Ba3Sr2Al5Sn in P-6m2; DFT (r2SCAN); real relative permittivity (n² − k²) at 633 nm 1.0; ε2 at 633 nm 22
CsYAuTe3 in Cmcm; r²SCAN+rVV10; real relative permittivity (n² − k²) at 633 nm 5.2; ε2 at 633 nm 1.4
CaYPd2In4 in Amm2; DFT (r2SCAN); real relative permittivity (n² − k²) at 633 nm -3.7; ε2 at 633 nm 19
Sr2Rh3PtGe4 in P-4m2; DFT (r2SCAN); real relative permittivity (n² − k²) at 633 nm -6.4; ε2 at 633 nm 9.0
MgTi3Pd12 in P4/mmm; DFT (r2SCAN); real relative permittivity (n² − k²) at 633 nm -7.2; ε2 at 633 nm 47
Sc5MgPd4 in P4/mmm; DFT (r2SCAN); real relative permittivity (n² − k²) at 633 nm -6.1; ε2 at 633 nm 8.3
LaNiP in I41md; DFT (r2SCAN); real relative permittivity (n² − k²) at 633 nm 4.5; ε2 at 633 nm 17
BaTi2Nb2O6 in P4/mmm; r²SCAN+U; real relative permittivity (n² − k²) at 633 nm 6.1; ε2 at 633 nm 12
Ca2AuZn in Amm2; DFT (r2SCAN); real relative permittivity (n² − k²) at 633 nm -11; ε2 at 633 nm 7.2
Y2Ni2Au in P4/mbm; DFT (r2SCAN); real relative permittivity (n² − k²) at 633 nm -5.2; ε2 at 633 nm 19
BaAu3In3 in Pmmn; DFT (r2SCAN); real relative permittivity (n² − k²) at 633 nm -8.8; ε2 at 633 nm 14
TlAg2AsSe4 in I222; r²SCAN+rVV10; real relative permittivity (n² − k²) at 633 nm 11; ε2 at 633 nm 4.7
Sr2Ir2In in Immm; DFT (r2SCAN); real relative permittivity (n² − k²) at 633 nm -1.3; ε2 at 633 nm 19
Ti3SiN in Cmcm; DFT (r2SCAN); real relative permittivity (n² − k²) at 633 nm -0.29; ε2 at 633 nm 18
La3Au2Al7 in R-3m; DFT (r2SCAN); real relative permittivity (n² − k²) at 633 nm -3.0; ε2 at 633 nm 31
Ba3Zn11 in Immm; DFT (r2SCAN); real relative permittivity (n² − k²) at 633 nm -7.8; ε2 at 633 nm 20